Calculations on a Li dopant on a Mg site in MgScZnIn (F-43m) (on 1 of 8 sublattice sites) with PBEsol yield a substitution energy of -0.42 eV.
Calculations on a Cd dopant on an Al site in Sc2GaAlN4 (P2/m) (on 1 of 4 sublattice sites) with PBEsol yield a substitution energy of 5.25 eV.
Calculations on a Cd dopant on a Tl site in Li3Tl (Fm-3m) (on 1 of 8 sublattice sites) with MS1 (remark: doubtful: it includes the strain energy of another functional's geometry) yield a substitution energy of 0.35 eV.
With r2SCAN+rVV10, we obtain for Sb substituting for Se (site 4 of 5) in HfSn4Se10 (C2/m) (1 in 20) (remark: doubtful: it includes the strain energy of another functional's geometry) a substitution energy of 1.76 eV.